Calculated properties

rev-vdW-DF2 gives the ALD surface step MoO₂Br₂* + B* → MoO₂Br* + BBr* on Mo(321) with 16.2 nm⁻² of preadsorbed B (supercell area of 1.11 nm²) (remark: the search may have missed a lower arrangement of the layer) a Mo-Br distance in the transition state (breaking bond) of 4.30 Å, a Br-B distance in the transition state (forming bond) of 2.54 Å, a magnitude of the transition state's imaginary frequency (rigid slab) of 88 cm-1, a net Bader charge on the adsorbate in the transition state of -1.58 e and a zero-point correction to the forward barrier of -0.05 eV.